We ran harmonic transition-state theory on rev-vdW-DF2 on the reaction cyclo[C(CH(CH3)2)CHCHC(CH3)(O)CHCH]* → cyclo[C(CH(CH3)2)CHCC(CH3)(O)CHCH]* + H* on Ru(10-15) (remark: this method missed its lab check on barriers) and found that its decadic logarithm of the forward rate coefficient in s⁻¹ at 200 °C is 7.3, its decadic logarithm of the forward rate coefficient in s⁻¹ at 300 °C is 8.2, its decadic logarithm of the forward rate coefficient in s⁻¹ at 400 °C is 8.8 and its log10 of the reverse rate coefficient in s⁻¹ per surface site at 300 °C, for unit coverages of the reacting species is 6.3.
We ran harmonic transition-state theory on r²SCAN+rVV10//rev-vdW-DF2 on the reaction Mo(CH2CHCH2)Cp(CO)2* + O* → Mo(CH2CHCH2)Cp(CO)* + CO2* on Mo(321) (remark: the same calculation in rev-vdW-DF2 missed its lab check on barriers; the barrier may be far too high, as the path may not begin at the reactant's lowest pose; only an estimate, as no saddle converged) and found that its log10 of the forward rate constant in site⁻¹ s⁻¹ at 200 °C and unit coverages is -28.8, its log10 of the forward rate constant in site⁻¹ s⁻¹ at 300 °C and unit coverages is -21.3, its log10 of the forward rate constant in site⁻¹ s⁻¹ at 400 °C and unit coverages is -16.0 and its log10 of the reverse rate coefficient in s⁻¹ per surface site at 300 °C, for unit coverages of the reacting species is -18.7.